## amorphous SiO2 with 4.1 OH per nm², reaction O-H* + Ru(EtCp)(dmpd) → O-Ru(EtCp)* + Hdmpd (Ru(EtCp)(dmpd) = (2,4-dimethylpentadienyl)(ethylcyclopentadienyl)ruthenium) at a full inhibitor layer of (dimethylamino)trimethylsilane (bound by SiMe3(NMe2) + H* → SiC3H9* + C2H7N; 2.8 per nm²), 1.45 nm² cell, gas at 10 Pa
transition-state theory on ωB97M-V//r2SCAN+rVV10 results
remark: not checked against measurements; from a constrained structure, not a true saddle; one patch of a glass that a learned potential made; the slab has a lower form; with estimated vibrations
log10 of net reaction events per site per second at 150 °C, disregarding competing reactions: -25.7
log10 of net reaction events per site per second at 250 °C, disregarding competing reactions: -21.1
log10 of net reaction events per site per second at 350 °C, disregarding competing reactions: -18.0

## a-Si3N4 with 4.3 NH2/nm² and 4.3 NH/nm², reaction N-H* + SiMe2(NMe2)2 → N-SiMe2(NMe2)* + HNMe2 (SiMe2(NMe2)2 = bis(dimethylamino)dimethylsilane), 1.16 nm² periodic slab, gas held at 10 Pa
transition-state theory on optB88-vdW//r2SCAN+rVV10 results
remark: r2SCAN+rVV10 missed its lab check on sticking probabilities; its edge-sharing tetrahedra may be unusually reactive; one patch of a glass that a learned potential made; the slab has a lower form
log10 of net reaction events per site per second at 150 °C, disregarding competing reactions: -9.8
log10 of net reaction events per site per second at 250 °C, disregarding competing reactions: -8.5
log10 of net reaction events per site per second at 350 °C, disregarding competing reactions: -7.6
log10 of net reaction events per site per second at 450 °C, disregarding competing reactions: -6.9